DFT results

PBEsol run on K3Cu3As2 in #166 finished: energy of formation = -0.27 eV/atom
r2SCAN run on Ba2Ag3Ga in #25 finished: energy of formation = -0.32 eV/atom
HSE06 run on Al2Ga2NAs3 in #25 finished: energy of formation = -0.42 eV/atom
PBEsol run on YGaO2Se in #99 finished: energy of formation = -2.32 eV/atom
LDA run on Ba2SrRuO6 in #87 (remark: not the ground state; doubtful: it includes the strain energy of another functional's geometry) finished: energy of formation = -2.59 eV/atom
LDA run on Cu2HgSiSSe3 in #8 (remark: doubtful: it includes the strain energy of another functional's geometry) finished: energy of formation = -0.32 eV/atom
PBEsol run on LaAu2Cd2 in #139 finished: energy of formation = -0.53 eV/atom
r²SCAN+SOC run on Ca4Au4As3P in #42 finished: energy of formation = -0.98 eV/atom